DFT results

Crystal  Space group  Case  Functional  Result
hcp Ru  P6_3/mmc  (10-10) plane strained biaxially by -3%  PET-OMAD-S (machine-learned potential)  lowest optical-branch frequency at the BZ center (negative for an imaginary mode) 217.7 cm^-1
KLaMg2O4  P4/mmm  -  PET-OMat-S (machine-learned potential)  volume 15.0 Å³/atom
CoFe2O4  Fd-3m  (001) plane strained biaxially by -1%  PET-OMat-S (machine-learned potential)  volume 11.1 Å³/atom
In3GaSb4  Cm  -  MACE-MPA-0 (machine-learned potential)  volume 34.4 Å³/atom